Simulation summary

Cs4Mg3Cd3Te8 (I222) was studied in r²SCAN+rVV10, where its formation energy equals -1.05 eV per atom.